DFT results

1. indium pyrosilicate (In2Si2O7) [Fd-3m, #227], Pt substituting for In (Pt_{In}), 1 in 8: vdW-DF-C09 (remark: doubtful: it includes the strain energy of another functional's geometry) substitutional energy 4.18 eV
2. rhombohedral lanthanum aluminium oxide [R-3c, #167], W substituting for Al (W_{Al}), 1 in 8: DFT (LDA) (remark: doubtful: it includes the strain energy of another functional's geometry) substitutional energy 6.49 eV
3. barium yttrium oxide (BaY2O4) [Fd-3m, #227], Rb substituting for Ba (Rb_{Ba}), 1 in 8: DFT (PBEsol) substitutional energy 4.58 eV
4. Ba2SrCa [F-43m], Sc substituting for Ca, 1 in 8: hybrid DFT (HSE06) (remark: doubtful: it includes the strain energy of another functional's geometry) substitutional energy 1.17 eV
5. Sc2IrAl [Fm-3m, #225], Ta substituting for Sc (Ta_{Sc}), 1 in 16: TPSS (remark: doubtful: it includes the strain energy of another functional's geometry) substitutional energy 1.18 eV
6. NbRu2Al [Fm-3m], Ga substituting for Ru, 1 in 16: DFT (PBEsol) substitutional energy 1.76 eV
7. In2Ga6P7As [R3m, #160], Cd substituting for Ga (Cd_{Ga}) (site 6 of 6), 1 in 18: DFT (LDA) (remark: doubtful: it includes the strain energy of another functional's geometry) substitutional energy 1.43 eV
8. In2Al4As3Sb3 [P1, #1], S substituting for As (S_{As}) (next to 3 Al and 1 In), 1 in 6: hybrid DFT (HSE06) substitutional energy 0.57 eV
9. ScOsGe [P-62m, #189], As substituting for Ge (As_{Ge}) (next to 6 Os and 3 Sc), 1 in 9: DFT (PBEsol) substitutional energy 0.12 eV
10. Ti5Se4 [I4/m, #87], Cl substituting for Se (Cl_{Se}), 1 in 12: DFT (r2SCAN) substitutional energy 0.75 eV
11. In4Al3Sb7 [Imm2], Hg substituting for In (site 2 of 2), 1 in 8: DFT (LDA) substitutional energy 0.72 eV
12. Nb3Rh [Pm-3n], Li substituting for Rh, 1 in 8: hybrid DFT (HSE06) substitutional energy 3.33 eV
13. Ga3Bi [P63/mmc, #194], Sb substituting for Bi (Sb_{Bi}), 1 in 6: rMS-RPBEl (remark: doubtful: it includes the strain energy of another functional's geometry) substitutional energy -0.20 eV
14. MgCd2S2Te [P3m1, #156], I substituting for S (I_{S}) (next to 1 Cd and 3 Mg), 1 in 18: DFT (PBEsol) substitutional energy 1.15 eV
15. Y4As3Sb [Cmmm, #65], Te substituting for Sb (Te_{Sb}), 1 in 4: PET-MAD-S 1.6 (machine-learned potential) substitutional energy -0.90 eV
16. Ti3Ir2NiAl3 [P-62m, #189], Ga substituting for Al (Ga_{Al}), 1 in 9: hybrid DFT (HSE06) substitutional energy 0.13 eV